Calculated properties

amorphous In-Ga-O with In:Ga = 1:2, O atom (bonded to 1 In and 2 Ga; 3.16 Å from the defect) at interstitial H (charge -1; as H on metal; nearest metals Ga at 1.7 Å, In at 1.9 Å, Ga at 3.0 Å, Ga at 3.3 Å and In at 3.3 Å) / LAK on r2SCAN geometries (remark: such values missed their lab check; a learned potential made the glass; usually not the lowest form at this charge) / NQCC C_Q for ¹⁷O: 5.55 MHz
amorphous In-Zn-O with In:Zn = 1:2, O atom (bonded to 2 In and 2 Zn; 2.53 Å from the defect) at an O vacancy with one H 2.4 Å away (charge -1; as H on metal; the missing O was bonded to 2 In and 2 Zn; the metals nearest to the vacant site are In at 1.8 Å, Zn at 2.2 Å, In at 2.4 Å, Zn at 2.4 Å and Zn at 3.5 Å) / LAK on r2SCAN geometries (remark: such values missed their lab check; a learned potential made the glass; it may ionize in a larger cell; metals trap two of the electrons, and in HSE06 such forms are almost never as stable as charge +1) / NQCC C_Q for ¹⁷O: 2.63 MHz
amorphous Ga-Zn-O with Ga:Zn = 2:1, O atom (bonded to 1 Ga and 2 Zn; 3.42 Å from the defect) at an O vacancy (charge +2; the missing O was bonded to 2 Ga and 1 Zn; nearest metals Zn at 1.9 Å, Ga at 2.5 Å, Ga at 2.8 Å, Ga at 2.8 Å and Ga at 3.2 Å) / LAK on r2SCAN geometries (remark: such values missed their lab check; a learned potential made the glass; the sign means little, as η is near 1) / NQCC C_Q for ¹⁷O: 4.57 MHz
In-Ga-Zn oxide (amorphous, 1:4:1 metal atomic ratio), O atom (bonded to 3 Ga; to 2 Ga without the defect; 3.47 Å from the defect) at an O vacancy (charge 0; the missing O was bonded to 3 Ga; nearest metals Ga at 1.4 Å, Ga at 1.7 Å, Ga at 2.0 Å, Ga at 3.3 Å and Ga at 3.7 Å) / r2SCAN (remark: such values missed their lab check; a learned potential made the glass; includes a lasting rearrangement of the glass) / NQCC C_Q for ¹⁷O: 5.48 MHz / asymmetry parameter of the nuclear quadrupole interaction: 0.28